3/4-ML F-covered AlN(0001) (ML = one F per top Al) after uptake of 4.0 HF per nm² (1.00 nm² slab cell) was studied in r2SCAN+rVV10 (remark: a rebuilt layer, which a real surface needn't reach; the polar slab has an unscreened field), where its Q$_{Bader}$ (mean) of added H bound to 1 N equals 0.45 e and its mean H-N bond length for added hydrogen bonded to 1 N equals 1.025 angstrom.

Within r2SCAN+rVV10, HCl-dosed-and-adsorbed Ge(100)(2×1)-H (one H atop each dimer atom, 4.7 HCl taken up per nm²) (1.28 nm² slab cell) (remark: a rebuilt layer, which a real surface needn't reach) is found to have a Q$_{Bader}$ (mean) of added H bound to 1 Ge of -0.30 e and a mean H-Ge bond length for added hydrogen bonded to 1 Ge of 1.524 angstrom.

hydroxylated α-Al2O3(1-102), with 4.1 terminal OH and 4.1 bridging OH per nm², after replacing 8.2 OH per nm² by Br (1.22 nm² slab cell) was studied in r2SCAN+rVV10 (remark: a rebuilt layer, which a real surface needn't reach; the starting surface has a lower form), where its Q$_{Bader}$ (mean) of added Br bound to 2 Al equals -0.80 e.

Within r2SCAN+rVV10, initially bare diamond(100), with symmetric dimers (2×1), after adsorbing 4.0 HF per nm² (1.01 nm² cell) (remark: r2SCAN+rVV10's magnetism here may be an artefact) is found to have a Q$_{Bader}$ (mean) of added F bound to 1 C of -0.68 e and a mean F-C bond length for added fluorine bonded to 1 C of 1.377 angstrom.

Within r2SCAN+rVV10, initially bare (110)-oriented rutile SnO$_{2}$ after a surface uptake of 7.0 × 10¹⁴ HBr/cm² (1.29 nm² slab cell) (remark: a rebuilt layer, which a real surface needn't reach; sensitive to the slab's thickness) is found to have a Q$_{Bader}$ (mean) of added H bound to 1 O of 0.60 e and a mean H-O bond length for added hydrogen bonded to 1 O of 1.030 angstrom.

GaN(0001), with NH2 on three in four of the top Ga atoms and NH3 on the rest, after adsorbing 1.0 HF per nm² (1.05 nm² cell) was studied in r2SCAN+rVV10 (remark: the polar slab has an unscreened field), where its Q$_{Bader}$ (mean) of added F bound to 1 Ga equals -0.80 e and its mean F-Ga bond length for added fluorine bonded to 1 Ga equals 1.853 angstrom.

Within r2SCAN+rVV10, I-covered Ru(10$\bar{1}$0) at a coverage of 1.1 I atoms/nm², starting from the clean surface (0.92 nm² slab cell) (remark: r2SCAN+rVV10's magnetism here may be an artefact) is found to have a Q$_{Bader}$ (mean) of added I bound to 2 Ru of -0.24 e and a mean I-Ru bond length for added iodine bonded to 2 Ru of 2.675 angstrom.